* hafnium zirconate (HfZrO4) (Pc, monoclinic), oxygen–zirconium divacancy (V_O–V_Zr), polar orthorhombic phase, Hf and Zr in alternate (001) planes, charge -1, spin 1/2, on the O site with 1 Hf and 2 Zr at a mean 2.11 Å, about C1 symmetry, nucleus: Zr with 8 O at 2.04 to 2.73 Å, 2.73 Å from the atom with the most spin: r2SCAN on HSE06 geometries (remark: this charge is never the stable one; the isotropic part lacks core polarization; in a test radical the isotropic part was over 25% off the all-electron value) axial ⁹¹Zr hyperfine coupling b (A∥ = a + 2b) 0.23 MHz
* monoclinic zirconium(IV) oxide, C interstitial defect, charge +3, spin 1/2, about C1 symmetry, nucleus: Zr with 7 O at 2.02 to 2.37 Å, 4.56 Å from the atom with the most spin: PBEsol on HSE06 geometries (remark: this charge is never the stable one; the isotropic part lacks core polarization) axial ⁹¹Zr hyperfine coupling b (A∥ = a + 2b) -1.14 MHz